| crystal | space group | functional | remark | average electron effective mass [m₀] |
|---|---|---|---|---|
| ordered Mg0.5Cd0.5SiAs2 | No. 82 | PBEsol | - | 0.13 |
| Bi4O4TeS | Cmmm | PBEsol | doubtful: it relaxed to a cell whose proportions differ from the given one's by over 8% | 0.15 |